Formula  Space group  Case  Theory  Result
Ta9W6TlIn2  Pmmn, #59  -  DFT-r2SCAN  volume 19 Å³/atom
Fe4BP2  I4/mcm, #140  compare: mixture  PBEsol against the same mixture relaxed again  energy in PBEsol above the mixture of its competing phases 127 meV per atom